Simulation summary

When a-HfO$_{2}$ with a crystalline WZrN$_{2}$ metal gate is calculated with r2SCAN meta-GGA (remark: a learned potential made the glass), the work function Φ of the detached electrode is 4.136 eV and the unrelaxed W$_{sep}$ is 1.544 J m⁻².
We ran r2SCAN+rVV10 on α-V$_{3}$S (110) on cubic TaN (100) and found that its ideal work of separation (W$_{sep}$) is 3.77 J m⁻², its minimum distance across the interface d$_{min}$ is 2.01 Å and its work function of V$_{3}$S minus that of TaN is 0.52 eV.